Calculated properties

Calculations on removal of O from PtO(cod)* to leave Pt(cod)* on Pt(111), with O adsorbed on the surface (cod: 1,5-cyclooctadiene) with rev-vdW-DF2 yield a Pt-O bond length in the transition state (breaking bond) of 2.26 angstrom, an abs(ν_imag) at the TS, rigid slab of 60 cm^-1, a net charge on the adsorbate at the saddle point (Bader partitioning) of -0.06 e and a ΔZPE‡ (forward) of -0.03 eV.